Formula; Symmetry; Theory; Density ρ [g/cc]; Energy relative to competing phases [meV atom⁻¹]; Cohesive energy (E_coh) [eV per atom]; Electronic density of states at the Fermi level N(E_F) [per eV per atom]
NH4Mo6S12·3NH3; Pc; r²SCAN+rVV10; 3.42; 6; 4.17; 0.15